Computed values

We ran PBE on the (010) facet of Mo₅Nb (#65) (thickness t = 4.5 Å) and found that its density of states within about 0.2 eV of the Fermi level is 1.027 states/eV per atom.

When the (10-10) surface of Ta2V3Si (P63/mmc) (8.4 Å film) is calculated with PBEsol, the density of states within about 0.2 eV of the Fermi level is 1.056 states/eV per atom.